Computed values

| Formula | Space group | Theory | Result |
|---|---|---|---|
| Ca4 In2 Zn1 | R3̄m, no. 166 | DFT (r2SCAN) | reflectivity (450 nm) 54 %; reflectivity (550 nm) 52 %; reflectivity (633 nm) 47 %; reflectivity (650 nm) 47 % |
| Ca1 Ga2 Mo1 O6 | C2/c, no. 15 | r2SCAN+U | bulk modulus 158 GPa |